Computed values

Q: What does transition-state theory on r2SCAN+rVV10 give for tricarbonyl(trimethylenemethane)ruthenium adsorbed on a full inhibitor layer of benzoic acid (bound by PhCOOH → C7H5O2* + ½ H2; 1.9 per nm²), less one molecule per cell, on bare Ru(0001) (1.57 nm² cell) (remark: not checked against measurements; with estimated vibrations)?
A: The Arrhenius activation energy of molecular desorption at 250 °C is 4.03 eV, the log10 of the frequency factor for molecular desorption in s⁻¹ at 250 °C is 18.2, the common logarithm of k_des in s⁻¹ for the molecularly adsorbed species leaving intact at 150 °C is -29.8, the common logarithm of k_des in s⁻¹ for the molecularly adsorbed species leaving intact at 250 °C is -20.6 and the common logarithm of k_des in s⁻¹ for the molecularly adsorbed species leaving intact at 350 °C is -14.4.